At the r²SCAN level, VRhAu [Cmcm, No. 63] shows a formation enthalpy of -0.23 eV atom⁻¹.
At the r²SCAN level, BaMgInSn2 [I-4m2, No. 119] shows a V/N of 30.4 Å3/atom.
At the r²SCAN level, SrPdO3 [R-3c, No. 167] shows a Pd 4d electron count per atom (filled states) of 7.9, a centre of gravity of the occupied Pd 4d states with respect to the top of the valence band of -3.84 eV, an O 2p electron count per atom (filled states) of 5.0 and a centre of gravity of the occupied O 2p states with respect to the top of the valence band of -2.46 eV.
At the r2SCAN+U level, CoGaCrO4 [P4122, No. 91] shows a K/G of 2.40, a v_l of 7.37 km/s, a transverse sound velocity of 3.81 km/s, an average sound velocity of 4.27 km/s, a T_Debye of 582 K and a κ_L,min of 1.7 W/(m·K).
According to r2SCAN+rVV10, SnNb4Se8 [C2/m, No. 12] has an unscreened plasma energy of the conduction electrons of 1.94 eV, a minimum unscreened plasma energy over polarizations of 0.74 eV, a lowest plasmon frequency of 20.17 eV, a solar absorptance of an opaque sample of 63 %, a T_lum (film thickness 10 nm) of 33 % and a width of the energy range where the principal components of Re ε differ in sign of 0.11 eV.
According to r²SCAN, Na8SnSi6O18 [R-3m, No. 166] has a hole effective mass m_h* in the (001) plane of 8.6 m₀ and a c-axis hole mass m_h,c of 18 m₀.
At the HSE level, C11H8BrN3O [P-1, No. 2] shows a calculated smallest valence-to-conduction band separation at the same k-point of 3.17 eV and a calculated band gap with SOC of 3.10 eV.
According to r2SCAN+rVV10, TaTeS [P21/m, No. 11] has a formation enthalpy of -0.77 eV atom⁻¹.